Computed values

When a C atom (bonded to 3 H and C; one of 4 alike) of intact adsorbed Hf(NEtMe)4 on dehydrated amorphous SiO2 surface exposing strained silicon atoms and bearing 1.4 free OH groups per square nanometer (surface concentration Γ = 0.69 nm⁻²) is calculated with PBEsol ΔSCF on r²SCAN+rVV10 geometries (remark: its lab check passed, but had no case like this; one small patch, and a learned potential made the glass; the surface is metastable, as it has a lower form; at best metastable, as a reacted form is lower), the carbon 1s ionisation energy referred to the adsorbate-free surface's vacuum level after calibration against a single measured line is 290.17 eV.
We ran PBEsol ΔSCF on r²SCAN+rVV10 geometries on a C atom (bonded to H and 2 O, and to Mo of the surface) of intact adsorbed HCOOH on bare Mo(110) surface (surface concentration Γ = 0.89 nm⁻²) and found that its C 1s core-level binding energy (CLBE, Fermi-level reference, aligned to one measured peak) is 286.26 eV.
When a C atom (in C8H10O2Ru; bonded to 2 H, C and Ru; one of 2 alike) of the adsorbed product of the step Ru(dmbd)(CO)3 → Ru(dmbd)(CO)2* + CO* (dmbd = 2,3-dimethylbutadiene) on (2×2)-O/Ru(0001) (0.25 ML, hcp hollow) (surface concentration Γ = 0.99 nm⁻²) is calculated with RPBE ΔSCF on r²SCAN+rVV10 geometries (remark: its lab check passed, but had no case like this; the product may have lower forms), the C 1s core-level binding energy (CLBE, Fermi-level reference, aligned to one measured peak) is 283.53 eV.
When a C atom (in C9H17HfN2O3; bonded to H, 2 C and Hf; one of 5 alike) of the adsorbed product of the step O-Hf(C5H5)(NMe2)2* + O3 → O-Hf(C5H5)(NMe2)(NMeCH2-OOOH)* (earlier: HfCp(NMe2)3 binds at O-H and loses NMe2 as HNMe2) on hydroxylated m-HfO2(-111) with terminal and bridging OH coverages of 2.3 and 2.3 nm⁻² (surface concentration Γ = 0.76 nm⁻²) is calculated with HSE06 ΔSCF on r²SCAN+rVV10 geometries (remark: its lab check passed, but had no case like this; the product may have lower forms), the carbon 1s ionisation energy referred to the adsorbate-free surface's vacuum level after calibration against a single measured line is 289.78 eV.
When a C atom (in C13H17HfO; bonded to H, 2 C and Hf; C-C 1.45 to 1.46 Å, C-Hf 2.49 Å) of the adsorbed product of the step O-H* + Hf(MeCp)2Me(OMe) → O-Hf(MeCp)2(OMe)* + CH4 on hydroxylated α-Al2O3(0001) surface with 15.3 bridging OH groups per nm² (surface concentration Γ = 0.73 nm⁻²) is calculated with PBEsol ΔSCF on r²SCAN+rVV10 geometries (remark: its lab check passed, but had no case like this; the product may have lower forms), the carbon 1s ionisation energy referred to the adsorbate-free surface's vacuum level after calibration against a single measured line is 287.10 eV.
When a C atom (in C2H4O2; bonded to 3 H and C) of reacted acetic acid (inserted into a surface Si-Si bond) on hydrogen-passivated Si(100)-2×1 surface with a single H on every dimer atom (surface concentration Γ = 0.85 nm⁻²) is calculated with PBEsol ΔSCF on r²SCAN+rVV10 geometries (remark: other products may be lower), the carbon 1s ionisation energy referred to the adsorbate-free surface's vacuum level after calibration against a single measured line is 289.69 eV.
We ran r²SCAN ΔSCF on r²SCAN+rVV10 geometries on a C atom (bonded to O and 3 C; one of 3 alike) of gaseous tris(tert-butoxy)(hydroxy)silane (Si(OH)(OtBu)3) (in the isolated-molecule limit) and found that its C 1s core ionization energy (vacuum-level reference, calibrated using one measured peak) is 292.01 eV, its C 1s binding energy shift relative to C bonded to 4 H in gas-phase CH4 is 1.17 eV, its C 1s XPS shift due to initial-state effects, relative to C with 4 bonded H neighbors in CH4 vapor is 2.32 eV and its final-state contribution to the C 1s core-level shift relative to C bonded to 4 H in gas-phase CH4 is -1.15 eV.
When a C atom (in C2H6N; bonded to 3 H and N; one of 2 alike) of the adsorbed product of the step SiMe3(NMe2) → SiMe3* + NMe2* on bare (0001)-oriented β-Si3N4 surface (surface concentration Γ = 0.67 nm⁻²) is calculated with HSE06 ΔSCF on r²SCAN+rVV10 geometries (remark: its lab check passed, but had no case like this; the surface is metastable, as it has a lower form; the product may have lower forms), the carbon 1s ionisation energy referred to the adsorbate-free surface's vacuum level after calibration against a single measured line is 290.78 eV.